Calculated properties

[Boltzmann equation in PET-MAD, on a structure that the potential relaxed and DFT didn't] BeSe4Zn3 (space group P-43m, #215), temperature: 300: average lattice thermal conductivity at 300 K from the Boltzmann transport equation with a machine-learned potential = 17.95 W/(m K), κL along the highest-κL direction (BTE, MLIP, 300 K) = 17.95 W/(m K), smallest eigenvalue of κ_lat (ML potential, phonon BTE, T = 300 K) = 17.95 W/(m K), MLIP-based Boltzmann-transport lattice thermal conductivity anisotropy (highest/lowest direction) at 300 K = 1.00, mean lattice contribution to the thermal conductivity at 300 K with all elements monoisotopic (Boltzmann equation, machine-learnt potential) = 19.39 W/(m K), avg. phonon linewidth/frequency (300 K, BTE, ML potential) = 0.62 %
[r2SCAN] B2LaRhRu (space group F222, #22): calculated bandgap = 0.00 eV
[AMSET without the carriers' screening of phonons (r2SCAN's bands fitted to HSE06's, with spin-orbit coupling)] Ba3Bi4 (space group Fdd2, #43), temperature: 300, bands: hse06, carriers: holes, doping: 19: p-type carrier mobility at 300 K computed with AMSET = 32 cm2/V·s, AMSET hole mobility along the second-best axis at 300 K = 35 cm2/V·s, polar optical phonon (POP) fraction of intrinsic hole scattering at 300 K = 88 %, 1/τ_POP (holes, pure crystal, 300 K) = 58.1 per ps, hole mobility at p = 10¹⁹ cm⁻³ and 300 K (AMSET) = 27 cm2/V·s, electrical conductivity σ computed with AMSET for 10¹⁹ cm⁻³ hole doping at 300 K = 45 S/cm
[r2SCAN+rVV10] PoZn (space group F-43m, #216): density = 7.33 g/cm^3, E_hull (compound itself excluded from the hull) = -260 meV atom⁻¹, cohesive energy = 2.34 eV atom⁻¹ [measured: density = 7.2 g/cm³ (sphalerite)]